Simulation summary

Compound; Space group; Case; Theory; Remark; Formation energy [eV atom⁻¹]; measured
ordered Zr₀.₅Ti₀.₅NiPd; No. 35; 2/2 superlattice; TM; doubtful: it includes the strain energy of another functional's geometry; -0.4; -
ScSF; No. 129; -; HSE; -; -2.9; -
CaPd2GeSi; I4mm; -; GGA-PBEsol; -; -0.8; -
Ga₂AlBP₃Sb; No. 156; 2/2 superlattice; GGA-PBEsol; -; -0.1; -
BaCuSeF; No. 129; -; r²SCAN; doubtful: it includes the strain energy of another functional's geometry; -2.3; -
aluminum monotelluride; No. 225; -; r2SCAN+D3(BJ); -; -0.2; -
NaCuMnSe₂; No. 156; -; r²SCAN; -; -0.8; -
Hf4CN2; I-4m2; -; PET-MAD-S 1.6 (machine-learned potential); -; -1.5; -
CaLaGa₄; No. 216; -; r2SCAN+SOC; -; -0.5; -
ordered In₀.₅Ga₀.₅VO₄; No. 2; 2/2 superlattice; HSE; -; -2.1; -
Co2PtPdSi2; P-4m2; -; MACE-MPA-0 (machine-learned potential); -; -0.4; -
cadmium germanium nitride; No. 122; -; DFT-LDA; doubtful: it includes the strain energy of another functional's geometry; -0.4; -
Lu₃AlO; No. 221; -; vdW-DF-C09; doubtful: it includes the strain energy of another functional's geometry; -1.4; -
PdPtZn₂O₄; No. 166; 1/1 superlattice; MACE-MPA-0 (machine-learned potential); -; -0.9; -
ordered Zr₀.₅Ti₀.₅Si; No. 31; -; LAK; doubtful: it includes the strain energy of another functional's geometry; -0.8; -
ordered Cs₀.₅Rb₀.₅CuS₀.₅Se₀.₅; No. 8; 2/2 superlattice; PET-MAD-S 1.6 (machine-learned potential); -; -0.9; -
Ni6MnBi; Fm-3m; 1 + 1 superlattice; HSE; doubtful: it includes the strain energy of another functional's geometry; 0.0; -
Sc2Ir4SnGe; P4/mmm; 1 + 1 superlattice; r²SCAN; -; -0.7; -
TaWS₄; No. 160; 1/1 superlattice; DFT-LDA; -; -1.3; -
Ta₂Al₃; No. 12; -; RPA@r2SCAN; -; -0.3; Ta2Al3 (phase not stated): formation enthalpy -94.6 kJ/mol (298 K, Knudsen effusion mass spectrometry)
Mg₂YSi₂; No. 139; -; r²SCAN; -; -0.4; -
TiAuGeSi; P4/nmm; -; DFT-LDA; doubtful: it includes the strain energy of another functional's geometry; -0.3; -
BaCuGe₂; No. 63; -; PET-MAD-S 1.6 (machine-learned potential); -; -0.4; -
VCrN; No. 162; 2/2 superlattice; r²SCAN; -; -0.7; -
Ti₃Nb; No. 59; -; DFT-LDA; doubtful: it includes the strain energy of another functional's geometry; 0.1; -
ordered Ca₃Sn₀.₅Ge₀.₅O; No. 123; 1/1 superlattice; SevenNet-l3i5+D3(BJ) (machine-learned potential); -; -1.7; -
BeMg₂SSe₂; No. 44; -; PET-OMat-S (machine-learned potential); -; -1.1; -
ZrPdPtSiGe; C222; 1 + 1 superlattice; BEEF-vdW; -; -0.6; -
HfVNi2Ge2; Pmm2; 1 + 1 superlattice; r²SCAN; -; -0.4; -
CaCuBi; F-43m; -; PET-OMAD-S (machine-learned potential); -; -0.5; -
TiNi2Al2; R3m; -; r²SCAN; doubtful: it includes the strain energy of another functional's geometry; -0.3; -
ordered Zn₀.₅Cd₀.₅As₂; No. 17; 2/2 superlattice; GGA-PBEsol; -; 0.0; -